Calculations on the (100) surface of Cs4RhO4 (I4/m) (17.2 Å film) with WC (remark: not the ground state) yield an electron affinity χ of 0.74 eV.

Calculations on the (110) surface of FeRh2In (Fm-3m) (8.7 Å film) with r2SCAN+rVV10 yield a magnetic moment per atom of 1.11 μ_B/atom.